Simulation summary

Formula  Symmetry  Functional  Computed VBM–CBM gap [eV]
Cu2GaSnTe4  I-42m  r2SCAN+rVV10  0.00
CuHg₂GaTe₄  I4̄2m  HSE06 hybrid DFT  0.59
Zn₆VO₄(PO₄)₃  P1  r2SCAN meta-GGA  3.81
Cu2TeI4  I4/m  HSE06 hybrid DFT  1.99
HgCoNpO₆  P3̄1c  r2SCAN+U  0.45
CuAuSeS₃  P2₁/m  HSE06 hybrid DFT  1.05
KBeScF6  P21/m  HSE06 hybrid DFT  8.68
PbPu(HF2)2F4  C2/m  r2SCAN meta-GGA  1.49
Fr₃K(TeO₃)₂  P3̄m1  HSE06 hybrid DFT  4.55
BaMn(BO₃)₂  R3̄  HSE06 hybrid DFT  3.43
La₅IrSe₄  I4/mmm  HSE06 hybrid DFT  0.00
Rb₂Pt₃PuO₁₂  R3̄m  r2SCAN meta-GGA  0.00
Cs₂Ca(CO₃)₂  R3̄m  r2SCAN meta-GGA  5.00
Ca₂Cu₃AgGa₄  P4̄m2  r2SCAN meta-GGA  0.00
BaInSb  P3m1  HSE06 hybrid DFT  0.63
Mg₄In  Imma  r2SCAN meta-GGA  0.00
CsCuF₆  R3̄m  r2SCAN meta-GGA  1.23
RbKUS₄  Cmcm  HSE06 hybrid DFT  1.35
CaSn2S5  Pmmn  HSE06 hybrid DFT  2.20
SrHfTe₃  C2/m  HSE06 hybrid DFT  1.32
Zr₅P₂S₄  R3̄m  HSE06 hybrid DFT  0.00
MgHgZn2S4  I-42m  HSE06 hybrid DFT  2.68
Rb₃MnCl₅  I4/mcm  HSE06 hybrid DFT  5.69
CoPt₂Zn  Cmmm  r2SCAN meta-GGA  0.00